N occupying the oxygen site in a-InGaZnO4 cooled from the melt at 3 K/ps, O site with Zn–O = 1.97 Å and In–O = 2.10, 2.27, 2.45 Å before defect formation by r2SCAN meta-GGA (remark: a learned potential made the glass; not checked against measurements, and a related check on crystals missed; one site in one model) -> O-vacancy filling reaction energy vs. ½N2 (q_empty = 0, q_filled = -1, EF at CBM, favorable below zero) 0.63 eV, O-vacancy filling reaction energy vs. ½N2 (q_empty = +2, q_filled = -1, EF at CBM, favorable below zero) 1.07 eV